## SiGe (R3), neutral missing Ge atom (next to 4 Si), 32-atom host supercell
PBEsol results
density of states within about 0.4 eV of the Fermi energy: 0.211 states/eV per atom

## Pd$_{4}$BiP (Cm)
HSE06 results
remark: doubtful: the cell and its end members may not have kept one structure
ΔH$_{mix}$ relative to Pd$_{2}$P (Cmc21) and Pd$_{2}$Bi (Cmc21): 13.48 meV per atom

## vanadium(IV) telluride (P-3m1), Ti-on-vanadium substitution, 1 in every 9 substituted
MS-B86bl results
remark: doubtful: it includes the strain energy of another functional's geometry
energy of substitution: -1.23 eV

## LiNbO3-type zinc tin trioxide
PBEsol results
bulk elastic modulus: 186 GPa

## Na$_{2}$Ta$_{2}$SeS$_{3}$ (P3m1)
HLE17 results
electron band mass: 0.64 m_e

## La$_{2}$Co$_{4}$Ge$_{3}$As (P4mm), neutral As self-interstitial, 30-atom host supercell
PBEsol+DMFT results
largest lasting magnetic moment of any d shell in the paramagnetic regime: 0.534 μ_B
largest instantaneous d-shell moment m$_{inst}$: 1.455 μ_B

## W$_{4}$Mo$_{5}$(110) slab (I4/mmm), 13.3 Å thick layer
r2SCAN+SOC results
density of states within about 0.2 eV of the Fermi energy: 0.614 states/eV per atom

## AlOCl (Pca21), sheet, 2 layers
HSE06+D3 results
calculated band gap: 5.77 eV

## Heusler TiFe$_{2}$Si(110) slab, 4.0 Å thick layer
PBEsol results
maximum spin magnetic moment on a single atom: 1.012 μ_B

## CsRbIn2Br4 (C2)
optPBE-vdW results
remark: doubtful: this method may have relaxed the cell to another structure than the given one
calculated band gap: 2.49 eV

## ScPt$_{2}$Si(110) slab (Cmcm), 6.9 Å thick layer
mBEEF results
remark: doubtful: it includes the strain energy of another functional's geometry
surface energy per unit area: 2.01 J/m2

## MgTi$_{4}$O$_{8}$ (I-4m2), neutral Ti self-interstitial, 26-atom supercell, referenced to the pure elements
r²SCAN results
defect formation energy: -0.97 eV

## In$_{2}$SeS (Pmn2$_{1}$)
r2SCAN+D3(BJ) results
calculated band gap: 1.05 eV

## TiMnCu$_{4}$In$_{2}$ (P4/mmm)
PBEsol results
density of states within about 0.4 eV of the Fermi energy: 0.424 states/eV per atom
spin polarization near the Fermi level: 4.98 %
maximum spin magnetic moment on a single atom: 3.684 μ_B

## TaV$_{5}$C$_{4}$(100) slab (C2/m), 18.4 Å thick layer
WC results
remark: doubtful: it includes the strain energy of another functional's geometry
surface energy per unit area: 2.73 J/m2

## titanium(II) chloride (R3m), isolated sheet, 1 ML
rVV10 results
electron affinity (EA): 3.57 eV

## MnCoPd$_{3}$Ni$_{3}$ (P4mm)
r²SCAN results
remark: doubtful
density of states within about 0.4 eV of the Fermi energy: 0.762 states/eV per atom

## Cu$_{4}$InSb (F-43m), Cd-on-Sb substitution, 1 in every 4 substituted
r²SCAN results
length of lattice vector a: 7.123 Å
mean dopant–neighbour distance over the 16 closest atoms: 2.951 Å
per-atom volume change ΔV/V$_{0}$: -1.337 %

## SrSnZnSb$_{2}$ (Cmc2$_{1}$)
HSE06 results
remark: doubtful: it includes the strain energy of another functional's geometry
enthalpy of formation: -0.46 eV per atom

## Ga2GeS (I-42d), (110) surface, 15.8 Å film
r²SCAN results
surface energy per unit area: 0.67 J/m2

## TaIrO$_{4}$(100) slab (C2/m), 5.9 Å thick layer
MS0 results
electron affinity (EA): 5.21 eV

## NbW$_{3}$Mo$_{2}$(010) slab (Imma), 9.5 Å thick layer
r2SCAN+SOC results
density of states within about 0.2 eV of the Fermi energy: 0.783 states/eV per atom

## MgCu$_{8}$In$_{3}$ (P3m1)
HISS results
density of states within about 0.4 eV of the Fermi energy: 0.187 states/eV per atom

## SrCuGe(11-20) slab (P6$_{3}$/mmc), 6.2 Å thick layer
HISS results
density of states within about 0.2 eV of the Fermi energy: 0.314 states/eV per atom